Simulation summary

We ran r2SCAN ΔSCF on r2SCAN+rVV10 geometries on a Br atom (in Br2Ti; bonded to Ti; one of 2 alike) of the adsorbed product of the step O-H* + O-TiBr3* → (O)2TiBr2* + HBr (earlier: TiBr4 binds at O-H and loses Br as HBr) on amorphous SiO2 with a surface OH density of 4.1 nm⁻² (θ = 0.69 nm⁻²) (remark: not checked against measurements; one small patch, and a learned potential made the glass; the surface is metastable, as it has a lower form; the product may have lower forms) and found that its EB(Br 3d5/2) − EB(Br 3d5/2, Br bonded to Ti in TiBr4 gas) is -0.86 eV, its initial-state component of the Br 3d5/2 binding energy shift with respect to Br bound to Ti in gaseous TiBr4 is -0.45 eV and its screening contribution to the Br 3d5/2 binding energy shift with respect to Br bound to Ti in gaseous TiBr4 is -0.41 eV.
When a Br atom (bonded to O and Zr of the surface) of reacted Br2 (split into Br (on Zr) and Br (on O and Zr)) on bare (-111) surface of monoclinic ZrO2 (θ = 0.75 nm⁻²) is calculated with PBEsol ΔSCF on r2SCAN+rVV10 geometries (remark: not checked against measurements; other products may be lower; less sure, as electrons probably drifted into a level that the hole pulls down), the Br 3d5/2 core-level shift (CLS) from Br bonded to Br in the free Br2 molecule is -1.80 eV.